CHGNet 0.3.0 (machine-learned potential) run on Co4CuAl5 intermetallic (No. 166), (0001)-plane biaxial strain: +3% finished: energy relative to the unstrained structure = 16.59 meV atom⁻¹, ⟨σ∥⟩ (tension positive) = 7.460 GPa
r2SCAN+SOC run on hafnium germanide Hf2Ge (No. 140), (110) in-plane biaxial strain of +1.6%, no out-of-plane cell relaxation finished: energy relative to the unstrained structure = 10.01 meV atom⁻¹, ⟨σ∥⟩ (tension positive) = 5.040 GPa
rev-vdW-DF2 run on Ga2TeS (R3m), -2% uniaxial strain along [1-100] finished: energy relative to the unstrained structure = 2.470 meV atom⁻¹, σ (uniaxial, tension positive) = -1.441 GPa
r²SCAN run on cadmium tin selenide CdSn4Se5 (No. 87), (001)-plane biaxial strain: -1.5% (remark: doubtful: the cells may differ in a second way, such as a distortion that only some of them made, so their differences needn't come from the stated change) finished: energy relative to the unstrained structure = 3.543 meV atom⁻¹, ⟨σ∥⟩ (tension positive) = -2.108 GPa